{"formula": "acid hydrolysis of the B-O bond in B(OH)2-OSi(OH)3 (a borosilicate glass cluster model) with H3O⁺ in aqueous solution", "case": "1 further explicit water, etchant at 1 mol/L, associative path", "xc": "LC-ωPBE-D3(BJ)/SMD//B3LYP-D4", "remark": "this method missed its lab check; with so few waters the separated reactants lie too high, so the etchant seems too reactive", "maximum Gibbs energy rise from the reactants or any minimum to a later transition state at 25 °C [kJ/mol]": 74.2, "log10 k (Eyring, per bond, k in s⁻¹, 25 °C, 1 M etchant)": -0.2}
{"formula": "Si–C bond cleavage by HF in the low-k organosilicate cluster model Si(OSiH3)2(OH)-CH3 in aqueous solution", "case": "with 3 extra explicit water molecules and 1 M etchant, via an associative route", "xc": "r²SCAN-D4/SMD//B3LYP-D4", "remark": "this method missed its lab check", "maximum Gibbs energy rise from the reactants or any minimum to a later transition state at 25 °C [kJ/mol]": 153.3, "log10 k (Eyring, per bond, k in s⁻¹, 25 °C, 1 M etchant)": -14.1}
{"formula": "oxidation of the Ga–P bond in the GaP cluster model Ga(OH)2(H2O)-PH2 by H2O2 in aqueous solution", "case": "with 3 extra water molecules treated explicitly, 1 mol L⁻¹ etchant, oxidation via a multistep mechanism", "xc": "ωB97M-V/C-PCM//B3LYP-D4", "remark": "this method missed its lab check; probably too high, as this functional overestimates saddles with a long O-O bond; the metal has fewer neighbors than in many solids, so may react far more easily than its film; the metal may hold too few waters; ωB97M-V's barriers on metals are below measured ones", "maximum Gibbs energy rise from the reactants or any minimum to a later transition state at 25 °C [kJ/mol]": 122.6, "log10 k (Eyring, per bond, k in s⁻¹, 25 °C, 1 M etchant)": -8.7}
{"formula": "aqueous oxidation of the Si-Si bond of SiF-Si under the dimer of a nine-atom cage cut from Si(100) and capped with H (a cluster model of silicon) by HO2⁻", "case": "with 3 extra water molecules treated explicitly, 1 mol L⁻¹ etchant, oxidation via a multistep mechanism", "xc": "r²SCAN-D4/SMD//B3LYP-D4", "remark": "this method missed its lab check", "maximum Gibbs energy rise from the reactants or any minimum to a later transition state at 25 °C [kJ/mol]": 23.9, "log10 k (Eyring, per bond, k in s⁻¹, 25 °C, 1 M etchant)": 8.6}
{"formula": "Si–O bond scission in aqueous Si(OSiH3)2Cl-OSiH3, a molecular model of SiO2, by H2O with the aid of H3PO4", "case": "extra explicit waters: 3, etchant: 1 M, mechanism: associative, path: alternative to the lowest found", "xc": "LC-ωPBE-D3(BJ)/SMD//B3LYP-D4", "remark": "this method missed its lab check; a structure keeps a stray imaginary mode", "maximum Gibbs energy rise from the reactants or any minimum to a later transition state at 25 °C [kJ/mol]": 79.3}
{"formula": "Ga–N bond cleavage in Ga(OH)2(H2O)-NH2 (a cluster model of GaN) by OH⁻ in aqueous solution", "case": "hydrolytic pathway, 1 M etchant, 3 added explicit waters", "xc": "ωB97M-V/SMD//B3LYP-D4", "remark": "this method missed its lab check; the metal has fewer neighbors than in many solids, so may react far more easily than its film; the metal may hold too few waters; ωB97M-V's barriers on metals are below measured ones", "maximum Gibbs energy rise from the reactants or any minimum to a later transition state at 25 °C [kJ/mol]": 4.1, "log10 k (Eyring, per bond, k in s⁻¹, 25 °C, 1 M etchant)": 12.1}
{"formula": "the aqueous cleavage of the Si-H bond of SiH2(GeH3)-H (a cluster model of SiGe) by F⁻", "case": "3 further explicit waters, etchant at 1 mol/L, associative path", "xc": "PBE0-D3(BJ)/SMD//B3LYP-D4", "remark": "this method missed its lab check", "maximum Gibbs energy rise from the reactants or any minimum to a later transition state at 25 °C [kJ/mol]": 108.7, "log10 k (Eyring, per bond, k in s⁻¹, 25 °C, 1 M etchant)": -6.2}
{"formula": "aqueous cleavage of the Si-As bond of Si(OH)3-AsH2 (a cluster model of arsenic-doped silicon) by HF", "case": "extra explicit waters: 3, etchant: 1 M, mechanism: associative, path: alternative to the lowest found", "xc": "LC-ωPBE-D3(BJ)/SMD//B3LYP-D4", "remark": "this method missed its lab check", "maximum Gibbs energy rise from the reactants or any minimum to a later transition state at 25 °C [kJ/mol]": 59.8}